Computed values

[DFT-r2SCAN] amorphous gallium-zinc oxide (1:5 Ga:Zn), O atom (neighbours Zn at 1.89 Å (which has 4 O), Zn at 1.89 Å (3 O), Zn at 1.91 Å (4 O); 3.76 Å from the defect) at an O vacancy (charge +1; the missing O was bonded to 4 Zn; nearest metals Zn at 1.6 Å, Zn at 2.1 Å, Zn at 2.7 Å, Zn at 2.7 Å and Ga at 3.2 Å) (remark: not checked against measurements; a learned potential made the glass; this form is never the stable one in HSE06): oxygen-17 isotropic hyperfine coupling (HFC) = -25.7 MHz, ¹⁷O hyperfine principal value (smallest in magnitude) = -17.7 MHz, oxygen-17 principal hyperfine parameter A of intermediate magnitude = -18.2 MHz, ¹⁷O HFC tensor principal value of greatest magnitude = -41.1 MHz
[ωB97M-V/SMD//B3LYP-D4] the aqueous cleavage of the Zr-N bond of Zr(OH)3-NHZr(OH)3 (a cluster model of the oxidised surface of a nitride of Zr) by H2O2 (keeping its O-O bond), 3 further explicit waters, etchant at 1 mol/L, a path on which the metal first binds the new group (remark: this method missed its lab check; the change with temperature is unreliable; the metal has fewer neighbors than in many solids, so may react far more easily than its film; the metal may hold too few waters; ωB97M-V's barriers on metals are below measured ones; forms with a further bridge, which can be much lower, were left out): largest free energy barrier at 80 °C measured from the reactants or any preceding minimum = 59.5 kJ mol⁻¹, log₁₀(k_TST/s⁻¹) per bond (80 °C, [etchant] = 1 M) = 4.1
[B2GP-PLYP-D3(BJ)//ωB97X-D3(BJ)] gas-phase dissociation Sn(vinyl)3 → Sn(vinyl)2 + C2H3 (remark: not checked against measurements): BDE(0 K) = 1.81 eV
[DD-RSH-CAM] tungsten oxide (WO3) (P2_1/c), substitutional In on the W site (remark: this charge state isn't settled): minimum In–O interatomic distance in charge state +1 = 2.02 Å, In dopant offset from the lattice site at q = +1 = 0.38 Å, minimum In–O interatomic distance in charge state 0 = 2.00 Å, In dopant offset from the lattice site at q = 0 = 0.47 Å, minimum In–O interatomic distance in charge state -2 = 2.05 Å, In dopant offset from the lattice site at q = -2 = 0.20 Å